Simulation summary

According to PBE0-D3(BJ)//ωB97X-D3(BJ), the reactant complex (RC) for the ligand-exchange reaction WHCl₄ + AlH₃ → WH₂Cl₃ + AlH₂Cl in the gas phase (2S+1 = 2) (remark: not checked against measurements; strong spin-orbit coupling is left out) has an enthalpy at 298 K relative to the separated reactants of -120.9 kJ/mol.
At the HSE06 ΔSCF level, an O atom (bonded to 3 Al at 1.73 to 2.06 Å; 4.7 Å from the defect's centre; 4.2 Å into the amorphous Al2O3 from the other interface) at an O vacancy (charge 0; 3.3 Å into the amorphous Al2O3 from the interface) in a stack of amorphous Al₂O₃/amorphous In₃GaZn₂O₈ heterostructure (remark: atoms' shifts narrowly missed their lab check; one small model of the interface) shows a core-level O 1s binding-energy shift (relative to the same atom without the defect) of -0.06 eV.
At the rev-vdW-DF2 level, the reaction Al(Me-amd)Cl* → AlCl* + Me-amd* on Al/Cu-terminated η2-CuAl(001) (axes b < c < a) (Me-amd: N,N'-dimethylacetamidinate) (remark: this method missed its lab check; the saddle has no imaginary mode on a rigid slab) shows an activation barrier from the adsorbed reactant of 0.98 eV.
At the hybrid DFT (HSE06) level, Ce on the Ga site in CuAu-ordered AlGaAs₂ in P4̄m2 (ordered alloy) shows a distance from the Ce atom to its nearest neighbour, As (charge 0) of 2.79 Å and a displacement of the Ce atom from the lattice site (charge 0) of 0.15 Å.
According to DFT (r2SCAN), a Ga atom (neighbours O at 1.85, 1.89, 1.92, 2.03 and 2.30 Å; nearest metal Ga at 2.92 Å) in amorphous 1:2:1 indium-gallium-zinc oxide (sample 8, generated by quenching, no defect introduced) (remark: not checked against measurements; a learned potential made the glass) has an initial-state Ga 1s binding-energy shift (relative to its element's mean in the defect-free film) of 0.35 eV.
According to r2SCAN+rVV10//rev-vdW-DF2, Ni(CH2CHCH2)Cp adsorbed on Si-terminated NiSi2(111) precovered with 7.8 Cl per nm² (1.15 nm² surface supercell) (remark: a rough estimate, and no saddle; the path's top lies elsewhere) has an energy to press the molecule through the layer, relative to the gas of 1.54 eV.
According to DFT (r2SCAN), a W interstitial in wurtzite GaN in P6₃mc (charge state 0) (remark: such values missed their lab check; metastable, as the same atoms form a lower defect) has an initial-state N 1s binding-energy shift from the perfect crystal (one atom 3.7 Å from the defect's centre) of 0.14 eV, an initial-state N 1s binding-energy shift from the perfect crystal (one atom 4.2 Å from the defect's centre) of 0.21 eV and an initial-state N 1s binding-energy shift from the perfect crystal (one atom 4.3 Å from the defect's centre) of -0.17 eV.
According to r2SCAN+rVV10//rev-vdW-DF2, the reaction CoH(PF3)4* → Co(PF3)4* + H* on Si-terminated CoSi2(111) precovered with 6.1 Co per nm² (1.49 nm² cell) (remark: the same calculation in rev-vdW-DF2 missed its lab check on clean surfaces' barriers; the barrier may be far too high, as the path may not begin at the reactant's lowest pose; may include the slab's own magnetism; the program warned about an electronic state; only an estimate, as no saddle converged) has an energy of the transition state relative to the gas-phase reactant of -0.99 eV.
At the RPBE on r2SCAN geometries level, one impact of a neutral 25 eV Ar atom on reconstructed variant of F-bearing amorphous Al₂O₃ (normal incidence, aimed 0.1 Å from the highest Al atom, on a line passing 0.84 Å from an F 1.3 Å above the top and 0.10 Å from an Al at the top, slab at 0 K) (remark: not checked against measurements; one trajectory, not a mean; a learned potential made the glass) shows a lasting energy change (of the relaxed slab and whatever left it, at rest, over the untouched slab and the free projectile) of 1.15 eV.
According to HSE06 (partly with r2SCAN force constants) + T-matrix and Boltzmann transport, Pb on the Mg site in periclase (MgO) (+2 charge state, excluding phonon scattering by free carriers) (remark: the same calculation in r2SCAN missed its lab check on dopants that give free carriers; the defect's scattering is probably a little low) has a threshold defect concentration (lowering the lattice thermal conductivity at 300 K by 10%) of 1.3e+19 cm⁻³ and a threshold defect concentration (lowering the lattice thermal conductivity at 300 K by 50%) of 1.9e+20 cm⁻³.
According to LAK ΔSCF on r2SCAN geometries, the nearest metal to an H on metal at an O vacancy holding one H (charge -1; with two electrons trapped on metals) in InGaZnO₄ in the amorphous phase (remark: not checked against measurements; a learned potential made the glass; without the cell's charged background, about 0.2 eV higher per unit of positive charge; some sites may ionize in a larger cell; some sites include a lasting rearrangement of the glass; most sites are probably less stable than at charge +1) has a core-level Zn 2p binding-energy shift (relative to its element's mean in the defect-free film, mean over 24 sites where that is Zn) of 0.01 eV, a core-level Zn 2p binding-energy shift (relative to its element's mean in the defect-free film, lowest of 24 sites where that is Zn) of -0.56 eV, a core-level Zn 2p binding-energy shift (relative to its element's mean in the defect-free film, highest of 24 sites where that is Zn) of 0.53 eV, a core-level Zn 2p binding-energy shift (relative to its element's mean in the defect-free film, mean over the 16 sites where it's bonded to 3 O and 1 H) of 0.07 eV and a core-level Zn 2p binding-energy shift (relative to its element's mean in the defect-free film, mean over the 7 sites where it's bonded to 4 O and 1 H) of -0.14 eV.
According to r2SCAN ΔSCF on r2SCAN+rVV10 geometries, a surface O atom (bonded to H, and to Sn of the adsorbate; accepting an H bond from O; 0.5 Å above the adsorbate-free surface's top heavy atom) beside the adsorbed product of the step O-Sn(NMe2)3* + H2O → O-Sn(NMe2)2(OH)* + HNMe2 (earlier: Sn(NMe2)4 binds at O-H and loses NMe2 as HNMe2) on (010)-oriented β-Ga₂O₃ with a hydroxylated surface (terminal OH: 5.8 × 10¹⁴ cm⁻², bridging OH: 5.8 × 10¹⁴ cm⁻²) (coverage = 0.73/nm2) (remark: its lab check passed, but had no case like this; the product may have lower forms) has a core-level O 1s binding energy (from the vacuum level of the adsorbate-free surface, calibrated to one measured line) of 536.65 eV, a core-level O 1s binding-energy shift (relative to the substrate's own line) of 0.91 eV, an initial-state part of the O 1s shift (relative to the substrate's own line) of -0.07 eV and a final-state (screening) part of the O 1s shift (relative to the substrate's own line) of 0.98 eV.
According to HSE06 on r2SCAN geometries, CdTe in F-43m (in uniaxial strain normal to (110), lateral lattice held) (remark: past the first instability in r2SCAN; on a coarse k-mesh that may miss the band edges) has a band gap (at r2SCAN's highest stress) of 0.98 eV.
At the r2SCAN ΔSCF on r2SCAN+rVV10 geometries level, an N atom (bonded to N, and to N and Si of the surface) of intact adsorbed N2O on bare (0001) β-Si₃N₄ (coverage = 0.67/nm2) (remark: not checked against measurements; the surface is metastable, as it has a lower form) shows an initial-state part of the N 1s shift (relative to N bonded to N in gaseous N2O) of 2.08 eV.
According to r2SCAN with semicore states, a Zn atom (bonded to 4 O at 1.88 to 2.02 Å) in amorphous 5:1:6 indium-gallium-zinc oxide (sample 6, generated by quenching, no defect introduced) (remark: such values missed their lab check; a learned potential made the glass) has a quadrupole coupling C_Q of ⁶⁷Zn of 25.9 MHz.
According to rev-vdW-DF2, F at a subsurface interstitial site of the Co/Si-terminated CoSi(100) surface (1.3 F/nm², most stable site at a depth of 2.15–4.3 Å) (remark: this method missed its lab check on pure metals; the clean slab may be magnetic) has an absorption energy (F taken from gaseous HF minus ½ H2, negative if exothermic) of 4.43 eV.